When a lanthanum-on-silicon substitution in beta-Si₃N₄ (P6₃/m) (orientationally averaged, 1×10²⁰ cm⁻³ defects in the -1 charge state, La displaced on relaxation into an interstitial–vacancy-like pair, without phonon–carrier scattering) is calculated with PBEsol (partly with r2SCAN force constants) + T-matrix and Boltzmann transport (remark: the same calculation in r2SCAN missed its lab check on dopants that give free carriers; this method makes the pure crystal's conductivity far too high), the lattice thermal conductivity at 300 K (with only the defect's mass change) is 66.7 W/(m K).
We ran optB88-vdW//rev-vdW-DF2 on a layer of adsorbed I atoms on Si/Ti-terminated C54 TiSi₂(131) (lattice parameters a < b < c) (surface cell area 1.11 nm²) (remark: not checked against measurements) and found that its mean formation energy per adsorbate (6.3 per nm², against I2(g)) is -1.72 eV, its mean formation energy per adsorbate (7.2 per nm², against I2(g)) is -1.53 eV and its mean formation energy per adsorbate (8.1 per nm², against I2(g)) is -1.36 eV.
When Sn in place of one Ru atom 2.3 Å below the stepped Ru(10-15) surface is calculated with r2SCAN+rVV10 on rescaled rev-vdW-DF2 geometries (remark: the same calculation in rev-vdW-DF2 missed its lab check on pure metals), the substitution energy (Sn taken from solid α-Sn, Ru returned to solid Ru) is 0.45 eV and the segregation energy (from the like site 3.9 Å deep, negative if this site is favored) is -0.12 eV.
When the oxygen self-interstitial in HfO₂ (Pca2₁) (charge +1, spin 1/2, about C1 symmetry, nucleus: O with 1 O at 1.32 Å and 2 Hf at 2.14 to 2.19 Å, part of the defect and with the most spin) is calculated with PBEsol on HSE06 geometries (remark: this charge is never the stable one; the electron may be partly the host's own; the sign means little, as η is near 1), the quadrupole coupling eQVzz/h of ¹⁷O is -13.0 MHz.